First-principles data

Mn<sub>2</sub>AgAl<sub>3</sub> [P4/mmm, No. 123], neutral Ag on the Al site (Ag<sub>Al</sub>) (next to 4 Ag, 4 Al and 4 Mn), 24-atom cell, μ<sub>i</sub> = μ<sub>i</sub>(pure element)
functional: DFT-PBEsol
energy of formation: 0.74 eV

La<sub>2</sub>PdAgGe<sub>2</sub> [P-6m2, No. 187], neutral N at an interstitial site (N<sub>i</sub>), 24-atom cell, μ<sub>i</sub> = μ<sub>i</sub>(pure element)
functional: DFT-PBEsol
energy of formation: -0.92 eV

Hf2V3Pt [R-3m], neutral Pt-on-V antisite, 24-atom cell, from the pure elements
functional: DFT-r2SCAN
energy of formation: -1.44 eV

Sr<sub>2</sub>Au<sub>2</sub>PAs [P-6m2, No. 187], neutral Au vacancy (V<sub>Au</sub>) (next to 3 As), 24-atom cell, μ<sub>i</sub> = μ<sub>i</sub>(pure element)
functional: PBEsol+D3(BJ)
remark: doubtful: it includes the strain energy of another functional's geometry
energy of formation: 1.07 eV

HgZn<sub>5</sub>S<sub>3</sub>Se<sub>3</sub> [Pm, No. 6], neutral Se vacancy (V<sub>Se</sub>) (site 2 of 3), 24-atom cell, μ<sub>i</sub> = μ<sub>i</sub>(pure element)
functional: DFT-PBEsol
energy of formation: 3.60 eV

Ba2Au3Zn4Ge [P-4m2], neutral Au-on-Zn antisite (site 1 of 3), 30-atom cell, from the pure elements
functional: DFT-PBEsol
energy of formation: -0.06 eV

La<sub>5</sub>Pb<sub>3</sub>Se [P6<sub>3</sub>/mcm, No. 193], neutral Xe at an interstitial site (Xe<sub>i</sub>), 36-atom cell, μ<sub>i</sub> = μ<sub>i</sub>(pure element)
functional: r2SCAN+SOC
remark: doubtful: it includes the strain energy of another functional's geometry
energy of formation: 4.49 eV

SiO<sub>2</sub> (silicon dioxide) [P1, No. 1], neutral O vacancy (V<sub>O</sub>) (site 7 of 8), Si-rich limit, 24-atom supercell
functional: PET-OMat-S (machine-learned potential)
energy of formation: 1.46 eV